Formula  System  Method  Remark  Mean segregation energy per antisite atom (segregated state minus substitutional state in bulk NiAl) [eV]
Ni substituting for Al at the asymmetric 35.4° grain boundary (1 -4 1)/(-11 -4 5) (Σ27) in CsCl-type NiAl  lowest arrangement found, 1.92 antisite atoms per nm²  RPBE  not checked against measurements  -0.65